At the mBJ level, Ca6S5Se [P-62m] shows an orientationally averaged effective hole mass (harmonic average) of 0.638 m0.

According to GGA-PBEsol, rhombohedral germanium selenide [R3m] has a C44 of 44.10 GPa, a largest normal-mode wavenumber at the simulation cell's Brillouin-zone center of 130.5 cm-1, a VRH Poisson's ratio of 0.209, an aggregate compressional wave velocity V_P of 4.053 km s⁻¹, a polycrystalline shear wave velocity of 2.457 km s⁻¹ and an elastic Debye temperature θ_D of 288.9 K.

At the GLLB-SC level, TaRuSb [F-43m] (+3.6% uniaxial strain along [001]) shows a calculated minimum direct energy gap of 2.237 eV.

According to GGA-PBEsol, As4CaH4Mg3 [P2] has an E_f of -0.34 eV per atom.